Simulation summary

| Crystal | Symmetry | Functional | Average ε_∞ | n_∞ (orientational average) |
|---|---|---|---|---|
| CsRbThPbS₄ | No. 10 | r²SCAN | 5.041 | 2.245 |